With r2SCAN+rVV10, we obtain for monoclinic thallium protactinium vanadium telluride Tl₃PaV₂Te₆ (space group C2/m) an electron density of states mass of 4.8 m_e, an effective density of conduction states at 300 K of 2.6e+20 per cm³, a distance to the next conduction band of its spin of 0.10 eV, a distance to the conduction bottom of the other spin of 0.26 eV, a hole mass of 2.7 m_e and a hole density of states mass of 4.1 m_e. With r²SCAN, we obtain for tetragonal yttrium silver cadmium fluoride YAgCdF₆ (space group P4₂nm) an electron density of states mass of 0.56 m_e, an effective density of conduction states at 300 K of 1.1e+19 per cm³, a distance to the next conduction band of 1.18 eV, a hole mass of 7.0 m_e, a hole density of states mass of 22 m_e and an effective density of valence states at 300 K of 2.7e+21 per cm³.